At the r2SCAN level, the (11-20) surface of TiCuAl2 (R-3m) (5.6 Å film) shows a surface formation energy of 1.30 J/m^2.
At the HSE06 level, the (100) surface of Al5NP3As (Imm2) (7.5 Å film) (remark: doubtful: it includes the strain energy of another functional's geometry) shows a surface formation energy of 0.86 J/m^2.
According to r2SCAN+SOC, a (110)-oriented surface of tantalum sulfide (Ta2S3) (P21/m, no. 11) (5.7 Å slab) (remark: doubtful: it includes the strain energy of another functional's geometry) has a surface formation energy of 0.43 J/m^2.
At the r2SCAN+rVV10 level, a (010)-oriented surface of Y-Ir-Ni compound Y2IrNi (P21/m, no. 11) (8.1 Å slab) shows a surface formation energy of 1.71 J/m^2.
At the sX-LDA level, a (001)-oriented surface of zirconium dodecaboride (Fm-3m, no. 225) (7.4 Å slab) (remark: doubtful: it includes the strain energy of another functional's geometry) shows a surface formation energy of 4.34 J/m^2.
At the r2SCAN+D3(BJ)-ATM level, the (010) surface of Sc3Cu (Pnma) (8.7 Å film) shows a surface formation energy of 1.70 J/m^2.
According to PBEsol, a (100)-oriented surface of titanium vanadium nitride (TiVN) (P21/c, no. 14) (10.0 Å slab) has a surface formation energy of 3.12 J/m^2.
According to r2SCAN+SOC, a (101)-oriented surface of Ca-Rh compound Ca2Rh (I4/mcm, no. 140) (11.5 Å slab) (remark: doubtful: it includes the strain energy of another functional's geometry) has a surface formation energy of 0.74 J/m^2.
At the PBEsol level, a (11-20)-oriented surface of lutetium copper zinc arsenide (LuCuZnAs2) (P3m1, no. 156) (6.0 Å slab) shows a surface formation energy of 1.02 J/m^2.
According to PBEsol, a (10-10)-oriented surface of zinc rhodium fluoride (ZnRhF6) (R-3, no. 148) (5.8 Å slab) has a surface formation energy of 0.32 J/m^2.
At the TM level, the (100) surface of ScHf2Si2 (P4/mbm) (14.0 Å film) (remark: doubtful: it includes the strain energy of another functional's geometry) shows a surface formation energy of 2.44 J/m^2.
At the PBEsol level, a (100)-oriented surface of La-Nb-Al compound LaNb2Al4 (I4/mmm, no. 139) (3.5 Å slab) shows a surface formation energy of 1.86 J/m^2.
According to HSE06, a (010)-oriented surface of cobalt nickel boride (CoNiB) (Fdd2, no. 43) (6.9 Å slab) (remark: doubtful: it includes the strain energy of another functional's geometry) has a surface formation energy of 2.41 J/m^2.
According to HSE06, the (110) surface of TiNiAl2 (P4/mmm) (4.0 Å film) (remark: doubtful: it includes the strain energy of another functional's geometry) has a surface formation energy of 1.70 J/m^2.
At the OFR2 level, a (110)-oriented surface of iridium palladium silicide (IrPdSi2) (P21/m, no. 11) (8.8 Å slab) (remark: doubtful: it includes the strain energy of another functional's geometry) shows a surface formation energy of 2.01 J/m^2.
At the PBEsol level, a (110)-oriented surface of titanium gallium germanide (Ti2GaGe3) (Amm2, no. 38) (7.7 Å slab) shows a surface formation energy of 1.49 J/m^2.
According to PBEsol, a (10-11)-oriented surface of magnesium iron germanide (MgFe6Ge6) (P6/mmm, no. 191) (11.3 Å slab) has a surface formation energy of 1.69 J/m^2.
According to r2SCAN+D3(BJ)-ATM+SOC, a (10-10)-oriented surface of W-Rh compound WRh5 (P-62m, no. 189) (12.2 Å slab) (remark: doubtful: it includes the strain energy of another functional's geometry) has a surface formation energy of 3.08 J/m^2.
At the r2SCAN level, a (100)-oriented surface of Pd-Au-Cu compound Pd4Au2Cu5 (C2/m, no. 12) (6.4 Å slab) shows a surface formation energy of 1.68 J/m^2.
At the r2SCAN level, a (110)-oriented surface of Ti-Fe-Pd compound Ti4FePd3 (P4/mmm, no. 123) (8.0 Å slab) shows a surface formation energy of 1.95 J/m^2.
According to PBEsol, a (110)-oriented surface of palladium silver oxide (Pd4AgO8) (C2/m, no. 12) (15.6 Å slab) has a surface formation energy of 0.90 J/m^2.
According to PBEsol, a (010)-oriented surface of K2VCl3F (Immm, no. 71) (9.8 Å slab) (remark: not the ground state) has a surface formation energy of 0.29 J/m^2.
At the SevenNet-l3i5 (machine-learned potential) level, a (100)-oriented surface of Ba2Ag3Se2S2 (I4/mmm, no. 139) (9.5 Å slab) shows a surface formation energy of 0.28 J/m^2.
According to r2SCAN, a (11-20)-oriented surface of strontium gold arsenide (SrAuAs) (P63/mmc, no. 194) (11.1 Å slab) has a surface formation energy of 0.83 J/m^2.
According to HSE06, a (010)-oriented surface of Pd-Ag-Sn compound PdAg4Sn (C2/m, no. 12) (4.3 Å slab) (remark: doubtful: it includes the strain energy of another functional's geometry) has a surface formation energy of 0.79 J/m^2.
According to r2SCAN, a (11-20)-oriented surface of In2Al3P3Sb2 (R3m, no. 160) (4.2 Å slab) has a surface formation energy of 0.47 J/m^2.
According to r2SCAN, the (100) surface of Fe2Ir (C2/m) (8.3 Å film) has a surface formation energy of 2.81 J/m^2.
According to rMS-RPBEl, the (100) surface of Ca2Pd2Ge (C2/c) (9.4 Å film) (remark: doubtful: it includes the strain energy of another functional's geometry) has a surface formation energy of 0.81 J/m^2.
According to HISS+SOC, the (100) surface of NaAlI4 (I-4) (7.1 Å film) (remark: doubtful: it includes the strain energy of another functional's geometry) has a surface formation energy of 0.02 J/m^2.
At the r2SCAN+SOC level, a (100)-oriented surface of strontium palladium antimonide (SrPdSb) (I41md, no. 109) (9.0 Å slab) (remark: doubtful: it includes the strain energy of another functional's geometry) shows a surface formation energy of 0.92 J/m^2.
At the r2SCAN level, a (110)-oriented surface of Ta-Pt compound TaPt (P4/nmm, no. 129) (7.1 Å slab) shows a surface formation energy of 2.14 J/m^2.
At the vdW-DF-cx level, the (100) surface of Pd7In (I4/mmm) (7.8 Å film) (remark: doubtful: it includes the strain energy of another functional's geometry) shows a surface formation energy of 1.92 J/m^2.